| Formula | Theory | Length of the breaking C-H bond in the transition state [Å] | Transition-state imaginary-mode wavenumber with immobile slab atoms, sign dropped [cm^-1] | net Bader charge on the adsorbate in the activated complex [e] | ΔE_ZPE‡ for the forward reaction [eV] |
|---|---|---|---|---|---|
| the reaction cyclo[C(C(C)(CH3))CHCC(C)CHCH]* → cyclo[C(C(C)(CH2))CHCC(C)CHCH]* + H* on Ru(10-11) | rev-vdW-DF2 | 1.42 | 778 | -1.75 | -0.21 |